At the r²SCAN+rVV10 on rescaled r²SCAN geometries level, I trapped at a vacancy of Co in CoSi (P213) (I next to 6 Co and 7 Si, one Si atom moved from its own site to a site of Co, including the vacancy's formation, I taken from I2 gas, removed Co referred to the pure element) (remark: not checked against measurements) shows a solution energy (without zero-point energy) of 9.78 eV and a solution energy (with zero-point energy from r2SCAN) of 9.81 eV.
According to RPBE on r²SCAN geometries, a W interstitial defect in Pd2Si (P-62m) (remark: not checked against measurements; a lower, disordered structure isn't counted; it pushes an atom of Pd off its site) has a solution energy (against bulk W) of 2.54 eV.
According to r²SCAN+rVV10 on r²SCAN geometries, an extra Ir atom in silicon-rich hydrogenated amorphous silicon nitride (SiN:H) with 13% H (charge 0, mean over cells' lowest sites) (remark: not checked against measurements; the glass is a bond-switching model; an electronic state is unsure) has a solution energy (against bulk Ir) of 0.29 eV and a solution energy (against a free Ir atom) of -7.29 eV.
At the r²SCAN on r²SCAN+rVV10 geometries level, one H2 molecule in silicon-rich hydrogenated amorphous silicon nitride (SiN:H) with 13% H (modelled as Si52N56H16) (at one cell's lowest site, centred 2.18 Å from the nearest atom of the undisturbed glass, closest contact H to H 2.05 Å) (remark: not checked against measurements; the glass is a bond-switching model) shows a solution energy (from the free gas, negative if bound) of 0.02 eV.
At the r2SCAN level, substitutional Y on the Ti site in TiSi2 (Cmcm) (element-rich limits at μi = μi(pure element) or where a vacancy formation energy reaches zero, other compounds neglected) (remark: not checked against measurements) shows a solution energy (Ti-rich, Y from bulk Y) of 1.02 eV and a solution energy (Si-rich, Y from bulk Y) of -0.39 eV.
According to PBEsol on r²SCAN geometries, substitutional Pd on the Pt site in PtAl2 (Fm-3m) (remark: not checked against measurements) has a solution energy (against bulk Pd and bulk Pt) of 0.77 eV.
According to PBEsol on r²SCAN geometries, one Ge interstitial in phosphorus-doped silica glass with one P per eight Si (q = +2, midgap Fermi level, mean over the most stable site in each supercell) (remark: not checked against measurements; the glass is a bond-switching model) has a solution energy (against bulk Ge) of 2.74 eV and a solution energy (against a free Ge atom) of -1.41 eV.
At the DD-PBE0 on r²SCAN geometries level, an extra Mo atom in amorphous ZrSiO4 (charge +3, Fermi level at mid-gap, mean over cells' lowest sites) (remark: not checked against measurements; a learned potential made the glass) shows a solution energy (against a free Mo atom) of -4.68 eV.
According to PBEsol on rescaled r²SCAN geometries, the bound N–vacancy pair, with the vacancy on the B site, in HfB2 (P6/mmm) (N coordinated by 2 B, vacancy formation energy included, N from NH3 releasing H2, removed B referenced to elemental B) (remark: not checked against measurements) has a solution energy (without zero-point energy) of 4.64 eV and a solution energy (with zero-point energy from r2SCAN) of 4.21 eV.
At the PBEsol on r²SCAN geometries level, Ta interstitial in hydrogenated amorphous silicon carbonitride (a-SiCN:H, 39 at.% H) (q = +2, midgap Fermi level, mean over the most stable site in each supercell) (remark: not checked against measurements; the glass is a bond-switching model; the glass settled further in some cells) shows a solution energy (against bulk Ta) of 3.82 eV and a solution energy (against a free Ta atom) of -5.11 eV.
At the DD-PBE0 on r²SCAN geometries level, interstitial Ru in amorphous CaMgSi2O6 (q = +1, midgap Fermi level, mean over the most stable site in each supercell) (remark: not checked against measurements; a learned potential made the glass) shows a solution energy (against a free Ru atom) of -2.43 eV.
According to r2SCAN, substitutional Ca on the Mo site in Mo2C (Pbcn) (element-rich limits at μi = μi(pure element) or where a vacancy formation energy reaches zero, other compounds neglected) (remark: not checked against measurements) has a solution energy (Mo-rich, Ca from bulk Ca) of 1.63 eV and a solution energy (C-rich, Ca from bulk Ca) of 1.38 eV.
According to PBEsol on r²SCAN geometries, interstitial Rh in amorphous Zn2SiO4 (q = -1, midgap Fermi level, mean over the most stable site in each supercell) (remark: not checked against measurements; a learned potential made the glass; the glass settled further in some cells) has a solution energy (against bulk Rh) of 3.67 eV and a solution energy (against a free Rh atom) of -3.00 eV.
According to PBEsol on r²SCAN geometries, substitutional Cd on the Ta site in TaC (Fm-3m) (element-rich limits at μi = μi(pure element) or where a vacancy formation energy reaches zero, other compounds neglected) (remark: not checked against measurements) has a solution energy (Ta-rich, Cd from bulk Cd) of 4.52 eV and a solution energy (C-rich, Cd from bulk Cd) of 4.09 eV.
According to r2SCAN, Re on W's site in W2C (P-31m) (remark: not checked against measurements) has a solution energy (against bulk Re and bulk W) of 0.48 eV.
According to RPBE on rescaled r²SCAN geometries, a H interstitial defect in Ti5Si3 (P63/mcm) (energetically preferred site, H with 6 neighboring Ti, referenced to H2 gas) (remark: not checked against measurements) has a solution energy (without zero-point energy) of -0.38 eV and a solution energy (with zero-point energy from r2SCAN) of -0.38 eV.
According to RPBE on r²SCAN geometries, an Au interstitial defect in Ta2C (P-3m1) (remark: not checked against measurements) has a solution energy (against bulk Au) of 6.74 eV.
At the r2SCAN level, the B–vacancy complex in Au (Fm-3m) (vacancy creation plus B insertion beside 5 Au, B2H6 dissociating to supply B and give off H2) (remark: not checked against measurements) shows a solution energy (without zero-point energy) of 2.28 eV and a solution energy (with zero-point energy) of 1.92 eV.
According to r²SCAN+rVV10 on r²SCAN geometries, interstitial Ni in amorphous MgAl2O4 (q = -1, midgap Fermi level, mean over the most stable site in each supercell) (remark: not checked against measurements; a learned potential made the glass) has a solution energy (against bulk Ni) of 4.23 eV and a solution energy (against a free Ni atom) of -0.61 eV.
According to r²SCAN+rVV10 on rescaled r²SCAN geometries, the bound O–vacancy pair, with the vacancy on the Si site, in NbSi2 (P6222) (O coordinated by 1 Si, vacancy formation energy included, O from H2O releasing H2, removed Si referenced to elemental Si) (remark: not checked against measurements) has a solution energy (without zero-point energy) of 2.86 eV and a solution energy (with zero-point energy from r2SCAN) of 2.63 eV.
According to r2SCAN, interstitial Sn in amorphous La2O3 (q = +1, midgap Fermi level, mean over the most stable site in each supercell) (remark: not checked against measurements; a learned potential made the glass; charge or spin leaves the guest in some cells; the glass settled further in some cells) has a solution energy (against bulk Sn) of 0.55 eV and a solution energy (against a free Sn atom) of -2.58 eV.
According to RPBE on r²SCAN geometries, Zn on Nb's site in NbN (P-6m2) (rich limits set by the pure elements or spontaneous vacancies, ignoring other compounds) (remark: not checked against measurements) has a solution energy (Nb-rich, Zn from bulk Zn) of 3.86 eV and a solution energy (N-rich, Zn from bulk Zn) of 1.96 eV.
According to PBEsol on r²SCAN geometries, Zn on Ru's site in Ru2Al3 (I4/mmm) (rich limits set by the pure elements or spontaneous vacancies, ignoring other compounds) (remark: not checked against measurements) has a solution energy (Ru-rich, Zn from bulk Zn) of 1.48 eV and a solution energy (Al-rich, Zn from bulk Zn) of -0.20 eV.
At the PBEsol on r²SCAN geometries level, substitutional Ca on the Nb site in Nb2N (P-31m) (remark: not checked against measurements) shows a solution energy (against bulk Ca and bulk Nb) of 1.60 eV.
According to DD-PBE0 on r²SCAN geometries, Ni interstitial in hydrogenated amorphous silicon carbonitride (a-SiCN:H, 21 at.% H) (charge state q = 0, lowest-energy site per supercell, averaged over supercells) (remark: not checked against measurements; the glass is a bond-switching model; the guest binds to a flaw of the glass in some cells; the glass settled further in some cells) has a solution energy (against a free Ni atom) of -3.17 eV.
According to optB86b-vdW on r²SCAN geometries, substitutional Zn on the Si site in TiSi (Pnma) (remark: not checked against measurements) has a solution energy (against bulk Zn and bulk Si) of 1.13 eV.
At the r2SCAN level, substitutional Ca on the W site in WN (Pm-3m) (remark: not checked against measurements) shows a solution energy (against bulk Ca and bulk W) of 2.51 eV.
At the optB86b-vdW on r²SCAN geometries level, substitutional Pd on the Rh site in RhSi (Pnma) (remark: not checked against measurements) shows a solution energy (against bulk Pd and bulk Rh) of 0.43 eV.
At the r²SCAN+rVV10 on r²SCAN geometries level, an extra Ni atom in amorphous SiOₓ with x = 1.75 (q = -1, midgap Fermi level, mean over the most stable site in each supercell) (remark: not checked against measurements; the glass is a bond-switching model) shows a solution energy (against bulk Ni) of 3.39 eV and a solution energy (against a free Ni atom) of -1.46 eV.
At the r²SCAN+rVV10 on rescaled r²SCAN geometries level, interstitial Cl in RuTi (Pm-3m) (most stable site, Cl next to 2 Ru and 4 Ti, Cl taken from HCl with release of H2) (remark: not checked against measurements) shows a solution energy (without zero-point energy) of 5.97 eV and a solution energy (with zero-point energy from r2SCAN) of 5.99 eV.
According to RPBE on r²SCAN geometries, Os on N's site in ZrN (Fm-3m) (remark: not checked against measurements) has a solution energy (against bulk Os and N2) of 7.23 eV.
At the PBEsol on rescaled r²SCAN geometries level, a N interstitial defect in Ta2AlC (P63/mmc) (lowest-energy site, N coordinated by 3 Al and 2 Ta, relative to gas-phase N2) (remark: not checked against measurements) shows a solution energy (without zero-point energy) of -1.57 eV and a solution energy (with zero-point energy from r2SCAN) of -1.53 eV.